DFT results

ordered Mg$_{0.5}$Zn$_{0.5}$Pd (P4/mmm, #123) by r2SCAN => density 8.50 g/cm³, energy above competing phases 14 meV/atom, cohesive energy 3.50 eV/atom, states at Fermi level 0.23 per eV per atom
ZrGe$_{2}$TeF$_{6}$ (Amm2, #38) by r2SCAN+D4 => density 4.24 g/cm³, energy above competing phases 159 meV/atom
MoAl$_{5}$ (C2/m, #12) by r2SCAN => density 4.16 g/cm³, energy above competing phases 132 meV/atom, cohesive energy 4.07 eV/atom, states at Fermi level 0.43 per eV per atom [experiment: MoAl5 (phase not stated): density = 3.981 g/cm³ (X-ray)]
SrGaAsO (P6$_{3}$mc, #186) by r2SCAN => density 4.97 g/cm³, energy above competing phases -87 meV/atom, cohesive energy 4.39 eV/atom